| crystal | case | functional | remark | energy gain per atom on clustering of isolated adatoms (positive if clustering is favourable) [eV] | adatom detachment energy (one atom, final state an isolated adatom) [eV] |
|---|---|---|---|---|---|
| 3-atom Cu cluster on TiN(111), with a full layer of O in the places of the next N, and H on one O in three | best structure from the search, no reaction with the substrate | r²SCAN+rVV10 | this method missed its lab check; the intact adatom is only metastable; an idealized termination | 1.09 | 1.85 |